DFT results

compound; symmetry; case; functional; remark; result
tetragonal Li2BaSe2; I4/mmm; with the lattice vectors of Li2BaTe2; PBEsol; without LO-TO splitting; ω_max(Γ) 306 cm^-1
tetragonal RbNaTe; P4/nmm; -; PBEsol; -; εs 8.5
D022 VPt3; I4/mmm; +1.5% uniaxial strain along [110], other dimensions held; PBEsol; -; lowest q = 0 optical phonon frequency ν_opt (minus sign if imaginary) 111.2 cm^-1
monoclinic Cs3RbBr8; Cm; -; r2SCAN+SOC; -; V/N 45.6 Å³/atom